First-principles data

## ErCoC2 [Amm2]
DFT (r2SCAN) results
N(E_F): 0.35 per eV per atom

## LiMn5Br12 [C2/m]
r2SCAN+U+rVV10 results
N(E_F): 0.39 per eV per atom

## HfCoPdAl [F-43m]
DFT (r2SCAN) results
N(E_F): 0.35 per eV per atom

## ScHf4Fe5 [P4/mmm]
DFT (r2SCAN) results
N(E_F): 0.22 per eV per atom